1. Cd4HgS4Se [Imm2], (010) surface, 8.3 Å film: PET-MAD-S 1.6 (machine-learned potential) surface energy σ 0.38 J/m2
2. FeCo5Zn2 [I4/mmm, No. 139], (100) slab, slab thickness = 5.9 Å: PET-OMat-S (machine-learned potential) surface energy σ 1.95 J/m2
3. Co3Cu [R-3m], (11-20) surface, 7.4 Å film: MACE-MPA-0 (machine-learned potential) surface energy σ 2.25 J/m2
4. NbNiAs [Pnma, No. 62], (100) slab, slab thickness = 12.5 Å: PBEsol surface energy σ 2.48 J/m2
5. Y2IrNi [Amm2, No. 38], (010) slab, slab thickness = 7.7 Å: PBEsol surface energy σ 1.48 J/m2
6. Sc2IrAg [Fm-3m, No. 225], (110) slab, slab thickness = 4.6 Å: PBEsol surface energy σ 1.32 J/m2
7. Nb6Mn5Ru [Immm], (001) surface, 19.4 Å film: HISS (remark: doubtful: it includes the strain energy of another functional's geometry) surface energy σ 3.62 J/m2
8. PtAgO2 [C2/m, No. 12], (010) slab, slab thickness = 7.7 Å: MACE-MPA-0 (machine-learned potential) surface energy σ 1.29 J/m2